[r²SCAN-D4//ωB97X-D3(BJ)] the gas-phase ion-pair formation e⁻ + CH3CF2CH3 → CH3CFCH3⁺ + F⁻ + e⁻, parent molecule: 2,2-difluoropropane (remark: not checked against measurements): 0 K thermochemical threshold energy = 8.88 eV
[ωB97M-V//ωB97X-D3(BJ)] gas-phase electron-impact dissociative ionization ReO2Cl + e⁻ → Cl⁺ + ReO2 + 2e⁻ (remark: not checked against measurements): 0 K thermochemical threshold energy = 17.77 eV
[B2GP-PLYP-D3(BJ)//ωB97X-D3(BJ)] the gas-phase dissociative electron attachment e⁻ + ReO2F3 → ReOF3 + O⁻ (remark: not checked against measurements): 0 K thermochemical threshold energy = 4.67 eV
[PBE0-D3(BJ)//ωB97X-D3(BJ)] gas-phase dissociative ionization e⁻ + Si(NEt2)(OMe)2 → Si(OMe)2⁺ + NEt2 + 2 e⁻ (remark: not checked against measurements): 0 K thermochemical threshold energy = 10.35 eV
[r²SCAN-D4//ωB97X-D3(BJ)] gas-phase ion-pair formation e⁻ + BCl(NMe3) → BCl⁻ + NMe3⁺ + e⁻ (remark: not checked against measurements): 0 K thermochemical threshold energy = 7.90 eV
[B2GP-PLYP-D3(BJ)//ωB97X-D3(BJ)] gas-phase ion-pair formation e⁻ + Mo(allyl)(CO) → Mo(CO)⁺ + allyl⁻ + e⁻ (remark: not checked against measurements; a ground state's spin is unsure; spin-contaminated): 0 K thermochemical threshold energy = 9.11 eV
[r²SCAN-D4//ωB97X-D3(BJ)] the gas-phase dissociative electron attachment e⁻ + BiO → Bi⁻ + O (remark: not checked against measurements): 0 K thermochemical threshold energy = 2.56 eV
[B2GP-PLYP-D3(BJ)//ωB97X-D3(BJ)] the gas-phase dissociative electron attachment e⁻ + SiCl2Br2 → SiCl2Br + Br⁻ (remark: not checked against measurements): 0 K thermochemical threshold energy = 0.58 eV
[PBE0-D3(BJ)//ωB97X-D3(BJ)] the gas-phase dissociative electron attachment e⁻ + BiBr → Bi + Br⁻ (remark: not checked against measurements): 0 K thermochemical threshold energy = -0.54 eV
[r²SCAN-D4//ωB97X-D3(BJ)] electron-impact cracking of Ru(C2H4)(CO)2 gas to Ru(CO)2⁺ + C2H4 + 2e⁻ (remark: not checked against measurements): 0 K thermochemical threshold energy = 9.33 eV
[r²SCAN-D4//ωB97X-D3(BJ)] gas-phase dissociative electron attachment e⁻ + Ga(CH2Ph)Cl2 → GaCl2⁻ + CH2Ph (remark: not checked against measurements): 0 K thermochemical threshold energy = -0.54 eV
[r²SCAN-D4//ωB97X-D3(BJ)] gas-phase dissociative electron attachment e⁻ + Ir(CNMe) → Ir⁻ + CNMe, CNMe: methyl isocyanide (remark: not checked against measurements): 0 K thermochemical threshold energy = 1.52 eV